Simulation summary

Mo growth on Mo(110) by thermal ALD, half-cycle A: MoO$_{2}$I$_{2}$, half-cycle B: N$_{2}$H$_{4}$, doses: 10 Pa for 2 s then 100 Pa for 10 s, with 5 s purges by a mean-field microkinetic model on optB88-vdW//rev-vdW-DF2 (worse than guessing on published processes) (remark: this model missed its lab check; saturation is unsure, as dense layers rebuild the surface; no growth of Mo, with solid MoN favoured; that may be false, as this functional puts deposition too far uphill) => net growth per cycle of molybdenum at a deposition temperature of 300 °C 0.00 atoms/nm², net growth per cycle of molybdenum at a deposition temperature of 400 °C 0.00 atoms/nm²